Computed values

We ran HSE06+rVV10 on r²SCAN+rVV10 geometries on one Ta atom on free-standing monolayer 1T-HfSe2 with one Se vacancy in the upper face (remark: the same calculation in r2SCAN+rVV10 missed its lab check) and found that its maximum binding energy over all sites, relative to the free atom (positive = bound) is 5.57 eV and its lowest-energy-site energy with respect to an adatom on the pristine monolayer is -0.80 eV.
When one Ti atom on freestanding graphene containing a 55-77 Stone-Wales defect is calculated with RPBE on r²SCAN+rVV10 geometries (remark: the same calculation in r2SCAN+rVV10 missed its lab check), the maximum binding energy over all sites, relative to the free atom (positive = bound) is 2.63 eV, the transition-state energy relative to the isolated atom, for passage through the sheet is 0.55 eV, the lowest-energy-site energy with respect to an adatom on the pristine monolayer is -1.50 eV and the saddle-point energy for permeation through the sheet, relative to an adatom on the pristine sheet is 1.68 eV.
We ran r2SCAN meta-GGA on the substitutional Ti-Ti pair on Ru sites in hexagonal ruthenium (space group P63/mmc) (96-site supercell, pair separation 2.83 Å, lattice-site separation 2.71 Å, 4 common host neighbors) (remark: this method missed its lab check on indium's pairs in Cu and Ag) and found that its pair binding energy (positive when binding is favorable) is -0.322 eV.
We ran r²SCAN+rVV10 on one Hf atom on free-standing graphene with a Stone-Wales defect (remark: this method missed its lab check) and found that its maximum binding energy over all sites, relative to the free atom (positive = bound) is 3.64 eV, its transition-state energy relative to the isolated atom, for passage through the sheet is -0.32 eV, its energy relative to bulk Hf at its deepest site is 3.05 eV, its transition-state energy for passing through the sheet, relative to bulk Hf is 6.37 eV, its lowest-energy-site energy with respect to an adatom on the pristine monolayer is -2.00 eV and its saddle-point energy for permeation through the sheet, relative to an adatom on the pristine sheet is 1.32 eV.